With HSE06 at r2SCAN's lattice, we obtain for interstitial P in zinc blende InP in F-43m (Cs geometry, charge q = 0) a bond length P-P (at the defect, 64-site cell, one k-point) of 2.138 Å. Calculations on HCl-mediated Al–O bond scission in the Al2O3 model cluster AlF2(H2O)-OAl(OH)2(H2O) in water (explicit solvation by 3 extra waters, 1 molar etchant in preassociated form, bond from metal to entering group formed first) with PBE0-D3(BJ)/SMD//B3LYP-D4 (remark: this method missed its lab check; includes the metal's uptake of water; the metal may hold too few waters; forms with a further bridge, which can be much lower, were left out) yield a Gibbs energy of the first transition state relative to the separated reactants (Al-Cl forms, 25 °C) of -14.1 kJ/mol, a Gibbs energy of the intermediate relative to the separated reactants (with the bond whole and a new group other than water on the metal, 25 °C) of -24.6 kJ/mol and a Gibbs energy of the product complex relative to the separated reactants (25 °C) of -18.3 kJ/mol. With HSE06 on r2SCAN geometries, we obtain for an O vacancy with one H 3.1 Å away (charge 0; as H on metal; the missing O was bonded to 1 In and 2 Ga; the metals nearest to the vacant site are Ga at 1.9 Å, Ga at 2.2 Å, In at 2.2 Å, Ga at 2.6 Å and Ga at 3.5 Å) in a-In-Ga-O (cation ratio In:Ga = 1:1) (remark: not checked against measurements; a learned potential made the glass; it may ionize in a larger cell; this form is never the stable one in HSE06) a standard deviation of the whole ESR pattern from In, Ga and H hyperfine splittings of 96.8 mT, a standard deviation of the whole ESR pattern from In, Ga and H hyperfine splittings (without the nucleus that adds most) of 59.8 mT and a participation ratio of the spin (as a share of a cell of about 180 atoms) of 0.033. With r2SCAN+rVV10, we obtain for a polar Pca2_1 Hf0.5Zr0.5O2(001) slab between the Ti faces of two TiN(111) electrodes shorted together (8 cation planes thick, ordered alloy, rock-salt TiN strained to fit the film, abrupt single-domain model, polarization counted from cubic fluorite, with Zr in place of all the outermost cations at its top interface, at the top electrode) (remark: this method missed its lab check; includes any change in the interface's bonding) an effective screening length of 0.059 Å. With ωB97M-V//r2SCAN+rVV10, we obtain for the ligand transfer F* + SiHCl(CH3)2 → Cl* + SiHF(CH3)2, which hands Cl to the added Hf atom (originally bonded to 6 F) on HfF4(100) with one added HfF4 unit (1.52 nm² cell) (remark: r2SCAN+rVV10 missed its lab check on barriers; a more strongly bound state lies off this path) an overall barrier (largest rise from any state to a later one, desorption included) of 0.79 eV. With LDA, we obtain for polar orthorhombic (Pca21) Hf0.25Zr0.75O2 with Al on 6.25% of the cation sites and compensating vacancies on 1.56% of the O sites (stress-free, one SQS (Zr23Hf7Al2O63), homogeneous switching, polar layers become spacers and spacers become polar) (remark: the same calculation in r2SCAN+rVV10 missed its lab check; real films switch at far lower fields) an intrinsic coercive field from the path's steepest slope (forward) of 5.8 MV/cm and an intrinsic coercive field from the path's steepest slope (backward) of 3.7 MV/cm. Calculations on a Ga atom (bonded to 4 O; to 5 O without the defect; 2.36 Å from the defect) at an O vacancy (charge +2; the missing O was bonded to 1 In and 2 Ga; nearest metals Ga at 2.4 Å, Ga at 2.6 Å, In at 2.6 Å, In at 3.0 Å and Ga at 3.1 Å) in a-In-Ga-O (cation ratio In:Ga = 1:5) with r2SCAN (remark: such values missed their lab check; a learned potential made the glass; includes a lasting rearrangement of the glass) yield a quadrupole coupling C_Q of ⁷¹Ga of -12.0 MHz and a field-gradient asymmetry η of 0.16. With RPBE on rescaled r2SCAN geometries, we obtain for a freestanding nanowire (growth direction [100], diameter 0.58 nm) of HfSi2 in Cmcm (6 atoms per unit cell, composition Hf2Si4) (remark: this method missed its lab check on elements' work functions) a work function of 3.78 eV. Calculations on an interstitial O2 molecule in amorphous Ga-Zn oxide (Ga:Zn = 1:2) with HSE06 (relaxed in HSE06) (remark: a learned potential made the glass; not checked against measurements, and a related check on crystals missed) yield a standard deviation over sites beside voids of the transition level (0/-2) of 0.11 eV, a standard deviation over sites beside voids of the transition level (0/-1) of 0.21 eV and a standard deviation over sites beside voids of the transition level (-1/-2) of 0.11 eV. With rev-vdW-DF2, we obtain for the reaction Rh(cod)(Cp)* + O* → Rh(cyclo[CCH2CH2CHCHCH2CH2CH])(Cp)* + OH* on Rh(100) (cod: 1,5-cyclooctadiene) (remark: this method puts whole depositions too far uphill; an adsorbate's ring lies on the surface, and has nearly left its metal) a reaction energy (each species adsorbed separately) of -2.08 eV. Calculations on Si at the Ge position neighboring Y at the Ge position in alpha-quartz GeO2 in P3_121 (charge -1, C1 symmetry, local vibrational mode: the 2nd highest of 7, in a phonon gap) with r2SCAN (remark: its lab check passed, but had no case like this; the structure may be metastable in r2SCAN) yield a harmonic wavenumber of 689 cm-1 and a harmonic wavenumber (³⁰Si in place of ²⁸Si at the defect's Si) of 682 cm-1. Calculations on gaseous HSO2 (name: hydridodioxosulfur) with binary-encounter-Bethe (BEB) theory on G0W0 levels//ωB97X-D3(BJ) (remark: this method missed its lab check) yield a peak total electron-impact ionization cross section of 6.26 Å².